Calculated properties

When Cu12As4S13 (I-43m) is calculated with r2SCAN+rVV10 (remark: the magnetic order is undecided), the total magnetic moment per atom is 0.06 μB/atom.